Task: estimate the HSE06 result for AlCu$_6$Zr (P4/mmm) (fixed ZrPt$_6$Al cell).
Answer: density of states within about 0.2 eV of the Fermi energy 0.400 states/eV per atom

Task: estimate the r2SCAN result for KNaRbSb (P6$_3$mc).
Answer: m$_e$* 0.16 m_0

Task: estimate the PBEsol result for FeMgO$_6$Sn$_2$ (R3).
Answer: ΔE$_f$ -1.73 eV per atom

Task: estimate the PBEsol result for YSn3N4 (P63/mmc).
Answer: ΔE$_f$ -0.15 eV per atom